First-principles data

gaseous SnH3(NiPr2), name: (diisopropylamido)trihydridotin; r2SCAN-D4//ωB97X-D3(BJ) (remark: not checked against measurements); first vertical ionization energy 7.32 eV; adiabatic ionization potential 6.88 eV
Si2Cl6 adsorbed on bare Co(0001), coverage 1.19 per nm², intact; vdW-DF2 (remark: the same calculation in r2SCAN+rVV10 missed its lab check; at best metastable, as a reacted form is lower in r2SCAN+rVV10); adsorption energy, defined as E(adsorbate/surface) − E(surface) − E(free adsorbate) -0.49 eV
Mo(110) slab with an adatom, added Mo atom (originally bonded to 4 Mo) carrying 6 CO, 1.75 nm² surface cell; r2SCAN+rVV10 (remark: a state may be metastable); Bader charge on Mo 1.36 e; summed ligand Bader charge -4.44 e; outward displacement of the Mo atom 0.66 Å; number of remaining Mo–surface bonds 0.0
gaseous WF5(NHMe)⁺, doublet, cation of: pentafluoro(methylamido)tungsten; ωB97X-D3(BJ) (remark: the ion is at best metastable); distance from the W centre to the nearest ligand F atom 1.797 Å; longest W–F distance from the central atom to a ligand 1.816 Å; W–N distance 2.180 Å; minimum F-W-F angle 89 deg; θ_max(F–W–F) 165 deg; smallest fluorine–tungsten–nitrogen angle 82 deg
amorphous indium zinc oxide with an atomic In:Zn ratio of 2:1, In atom (with a share of the trapped electrons; neighbours O at 2.09, 2.20 and 2.33 Å; nearest metal In at 3.11 Å; 2.05 Å from the defect) at an O vacancy holding one H (charge -1; as H on metal; the missing O was bonded to 3 In; nearest metals In at 2.0 Å, In at 2.0 Å, In at 2.2 Å, In at 3.3 Å and In at 3.8 Å); HSE06 on r2SCAN geometries (remark: such values missed their lab check, which had only other elements; a learned potential made the glass; the structure isn't a minimum in HSE06; it may ionize in a larger cell; metals trap two of the electrons, and in HSE06 such forms are almost never as stable as charge +1; includes a lasting rearrangement of the glass); ¹¹⁵In quadrupole coupling C_Q (eQV_zz/h) -376 MHz; ηQ 0.39
the reaction Rh(Me-amd)(CO)* → Rh(Me-amd)* + CO* on Rh(111), Me-amd: N,N'-dimethylacetamidinate; harmonic transition-state theory on r2SCAN+rVV10//rev-vdW-DF2 (remark: the same calculation in rev-vdW-DF2 missed its lab check on barriers; an earlier saddle may be higher; the slab's lower magnetic state isn't used); log10(kf/s⁻¹) at 200 °C 6.3; log10(kf/s⁻¹) at 300 °C 7.6; log10(kf/s⁻¹) at 400 °C 8.4; 300 °C reverse rate constant per site at unit coverages, log10(k/s⁻¹) 13.1
wurtzite AlN co-doped with Sr (8.33% of cation sites) and Zr (8.33% of cation sites), stress-free, Al₄₀Sr₄Zr₄N₄₈ SQS supercell, one configuration, monodomain; r2SCAN+rVV10 (remark: not checked against measurements); piezoelectric tensor component e33 1.48 C m⁻²; piezoelectric tensor component e31 -0.58 C m⁻²; piezoelectric tensor component e15 -0.40 C m⁻²; effective piezoelectric stress coefficient e31,f of a clamped film -1.15 C m⁻²
non-crystalline In–Ga–Zn oxide with [In]:[Ga]:[Zn] = 3:1:2, O atom (bonded to 1 In and 2 Ga; 3.11 Å from the defect) at an O vacancy (charge +2; the missing O was bonded to 1 In, 1 Ga and 2 Zn; nearest metals Zn at 2.3 Å, In at 2.7 Å, Zn at 2.7 Å, Ga at 2.9 Å and Ga at 3.3 Å); LAK on r2SCAN geometries (remark: such values missed their lab check; a learned potential made the glass); ¹⁷O NMR quadrupolar coupling parameter C_Q 4.95 MHz
gas-phase dissociation CuCl(CNMe)⁻ → CuCl⁻ + CNMe, CNMe: methyl isocyanide; ωB97M-V//ωB97X-D3(BJ) (remark: not checked against measurements); dissociation energy (T = 0 K) 1.32 eV
tin–platinum neutral-atom pair in isolation, lowest-energy state found, zero impact parameter, as a function of c.m. collision energy; scalar-relativistic CCSD(T) (remark: not checked against measurements; lacks spin-orbit coupling, which matters here); closest-approach distance at 1 eV 1.871 Å; closest-approach distance at 3 eV 1.818 Å; closest-approach distance at 10 eV 1.693 Å; closest-approach distance at 30 eV 1.513 Å; closest-approach distance at 100 eV 1.261 Å; closest-approach distance at 300 eV 1.011 Å
body-centered cubic Mo₀.₉₁₇Nb₀.₀₈₃ random alloy midway through 1/2[11̄1] slip on the (110) plane, neglecting segregation; PBEsol on r2SCAN geometries (remark: not checked against measurements); GSFE 1547 mJ/m²
the reaction Co(iPr-amd)2* → Co(CH3CH(CH2)NC(CH3)NCH(CH3)CH3)(iPr-amd)* + H* on Co/Si-terminated CoSi(100), iPr-amd: N,N'-diisopropylacetamidinate; harmonic transition-state theory on rev-vdW-DF2 (remark: this method missed its lab check on barriers; the barrier may be too low, as DFT didn't follow the whole path); 300 °C reverse rate constant per site at unit coverages, log10(k/s⁻¹) 7.1; log10 of the reaction probability per incident gas molecule at 300 °C 0.0
titanium–lutetium neutral-atom pair in isolation, lowest electronic state found, relative to the separated-atom limit; scalar-relativistic ωB97M-V (remark: not checked against measurements); interaction energy at a separation of 2.2 Å 0.064 eV
outward diffusion of Cl at the Al-terminated RuAl(100) surface, 1.4 Cl atoms/nm², from its most stable site 2.15 to 4.3 Å deep to that up to 2.15 Å deep; RPBE on rescaled rev-vdW-DF2 geometries (remark: not checked against measurements; the saddle leads to a state with a displaced host atom); overall barrier height excluding zero-point energy 0.70 eV
Si, defect pair of substitutional Ge and substitutional Zn (GeSi–ZnSi), charge -1, spin 1/2, about Cs symmetry, nucleus: Si with 3 Si at 2.33 to 2.36 Å and 1 Zn at 2.35 Å, 3.88 Å from the atom with the most spin, mean of 2 alike; hybrid DFT (HSE06) (remark: sensitive to the k-mesh); atomic spin population (Voronoi partitioning) 0.033 electrons; s contribution to the site's PAW-sphere spin magnetisation 0.002 electrons; spin-up minus spin-down p occupation in the atom's PAW sphere 0.013 electrons; Nd↑ − Nd↓ in the atom's PAW sphere 0.002 electrons
gaseous In(NEtMe)2⁺, singlet, cation of: bis(ethylmethylamido)indium; ωB97X-D3(BJ) (remark: the ion is at best metastable); zero point energy (ZPE) 6.031 eV
non-crystalline HfO₂ with 6.7 surface OH groups per square nanometer, inhibitor layer of ethanol (bound by EtOH + OH* → C2H5O* + H2O), 1.19 nm² supercell; rev-vdW-DF2//r2SCAN+rVV10 (remark: r2SCAN+rVV10 missed its lab check on layers' densities and losses; one patch of a glass that a learned potential made); saturated surface coverage, with filling stopped when sites run out or the energy gain per further molecule is more than 0.7 eV below that of the first 5.9 molecules per nm²
gaseous RuHCl3⁻, doublet, anion of: trichlorohydridoruthenium; ωB97X-D3(BJ) (remark: a ground state's spin is unsure); Hirshfeld partial charge on ruthenium 0.26 e; Hirshfeld partial charge on hydrogen -0.09 e; lowest Cl Hirshfeld atomic charge -0.41 e; most positive chlorine Hirshfeld atomic charge -0.34 e; spin population (Hirshfeld) of the ruthenium atom 0.82; spin population (Hirshfeld) of the hydrogen atom -0.01
Zr-doped o-HfO₂ (Pca2₁) at 75% of the cation sites, with the dopants layered in successive adjacent cation planes perpendicular to a, zero stress, Zr₂₄Hf₈O₆₄ supercell, homogeneous switching via Pbcm with O atoms crossing the cation planes; r2SCAN+rVV10 (remark: this method missed its lab check; real films switch at far lower fields); intrinsic Ec from the steepest slope of the path (forward) 14.6 MV/cm; Ec (intrinsic, max. path slope, backward) 14.6 MV/cm
O vacancy near the SiO₂/strained-Si₀.₇₅Ge₀.₂₅(001) interface, strain set by Si, 0.3 Å from the interface 1 plane, in Si₀.₇₅Ge₀.₂₅, coordinated to 2 Si; TASK (remark: one site in one model; shallow levels aren't counted); defect charge q stable over the whole Si₀.₇₅Ge₀.₂₅ bandgap 0.00 e
the reaction CH3NH2* → CH3* + NH2* on Si-terminated TiSi(210) (axes b < c < a); r2SCAN+rVV10//rev-vdW-DF2 (remark: not checked against measurements); reaction energy relative to isolated adsorbed species, without coadsorbate interactions 0.01 eV
perovskite CaTiO3 with 1 Si for Ti in 8 formula units, stress-free, space group P-1, pseudocubic axes a ≤ b ≤ c; DFT (LDA) (remark: not checked against measurements); lattice parameter a 3.734 Å; unit-cell dimension b 3.743 Å; lattice constant c 3.747 Å; formula unit volume Vfu 52.37 Å^3; mean octahedron–anion–octahedron bond angle 154.7 deg; maximum deviation of the cell angles from 90° 0.9 deg
hydroxylated anatase TiO₂(001) carrying 4.7 singly coordinated OH per nm², etch step HBr(g) → Br (on 1 Ti) + H (on 1 O) (HBr splitting its H-Br bond, starting over Ti and O), 1.28 nm² surface cell; ωB97M-V//r2SCAN+rVV10 (remark: not checked against measurements); reactant adsorption energy before reaction (negative means binding) -0.28 eV; ΔE from the separated reactants to the product -0.49 eV
gas-phase dissociative electron attachment e⁻ + GaCl(OEt) → GaCl⁻ + OEt; r2SCAN-D4//ωB97X-D3(BJ) (remark: not checked against measurements; a structure keeps a stray imaginary mode); 0 K thermochemical threshold energy 1.18 eV
bare (100) face of TiN, (1-ethyl-1,4-cyclohexadiene)(ethylbenzene)ruthenium adsorbed on a full inhibitor layer of butanethiol (bound by BuSH → C4H9S* + ½ H2; 5.6 per nm²), less one molecule per cell,, 1.78 nm² supercell; transition-state theory on optB88-vdW//r2SCAN+rVV10 (remark: not checked against measurements; the reference layer relaxed to a lower form; with estimated vibrations); log10 of the molecular desorption rate constant in s⁻¹ at 150 °C 9.8; log10 of the molecular desorption rate constant in s⁻¹ at 250 °C 11.6; log10 of the molecular desorption rate constant in s⁻¹ at 350 °C 12.8
aqueous Si-Cl scission on post-halogen-etch Si (Si(SiH₃)₃-Cl cluster) with F⁻ as the attacking species, extra explicit waters: 6, etchant: 1 M, mechanism: associative; ωB97M-V/SMD//B3LYP-D4 (remark: this method missed its lab check; the change with temperature is unreliable; rough, as its top isn't a saddle); effective activation Gibbs energy at 80 °C (maximum rise above the lowest preceding minimum, reactants included) 52.0 kJ mol⁻¹; log10 k (Eyring, per bond, k in s⁻¹, 80 °C, 1 M etchant) 5.2
gas-phase reaction BBrI₂⁻ → BI₂ + Br⁻; ωB97M-V//ωB97X-D3(BJ) (remark: not checked against measurements); dissociation energy (T = 0 K) 2.07 eV
gas-phase reaction SiCl(OMe)3 → SiCl(OMe)2 + OMe; CCSD(T)//PBE0-D3(BJ) (remark: not checked against measurements); bond dissociation enthalpy at 298 K 518.6 kJ mol⁻¹
cubic RuSi (space group Pm3̄m), native Si interstitial (Siᵢ), (Si-Si)_Si dumbbell interstitial, ~⟨02-1⟩ orientation; RPBE + dilute-defect thermodynamics with r2SCAN vibrations (remark: not checked against measurements); lg cd at thermal equilibrium, 400 °C, stoichiometric material, cd per lattice site -40.0; log10 of the equilibrium defect concentration per lattice site at 400 °C with 0.2 at.% excess Ru -41.9; log10 of the equilibrium defect concentration per lattice site at 400 °C with 0.2 at.% excess Si -38.1
the gas-phase reaction MoOCl3 → MoOCl2 + Cl; a collision-limit estimate on CCSD(T)//PBE0-D3(BJ) (remark: not checked against measurements); log10 of the upper limit to the high-pressure-limit rate constant (s⁻¹) at 200 °C -17.9; log10 of the upper limit to the high-pressure-limit rate constant (s⁻¹) at 300 °C -11.9; log10 of the upper limit to the high-pressure-limit rate constant (s⁻¹) at 400 °C -7.7
single hydrogen atom on the (100) face of copper; transition-state theory on r2SCAN+rVV10 (remark: this method missed its lab check on barriers); hopping rate per path in the easiest direction at 25 °C 1e+10 s⁻¹; hopping rate per path in the easiest direction at 100 °C 3.9e+10 s⁻¹
amorphous indium gallium zinc oxide (In:Ga:Zn = 1:2:1 in atomic ratio) with interstitial hydrogen, charge -1, hydroxyl O bonded to Ga at 1.88 and 2.04 Å, next O at 2.46 Å from H; DFT (r2SCAN) (remark: a learned potential made the glass; this method's wavenumbers just missed their lab check); ω(O-H), harmonic stretch 3737 cm⁻¹; R_O-H 0.966 Å; q_Bader(H) 0.61 e